Computed values

According to LAK on r2SCAN geometries, an O atom (bonded to 2 In, 1 Ga and 1 Zn; 3.50 Å from the defect) at an O vacancy holding one H (charge +1; as H on metal; the missing O was bonded to 2 In and 1 Ga; nearest metals Ga at 1.8 Å, In at 2.3 Å, In at 2.4 Å, Ga at 3.3 Å and Zn at 3.4 Å) in low-density a-InGaZnO4 model with ρ = 4.75 g·cm⁻³ (remark: such values missed their lab check; a learned potential made the glass; the sign means little, as η is near 1) has a quadrupole coupling C_Q of ¹⁷O of 3.54 MHz.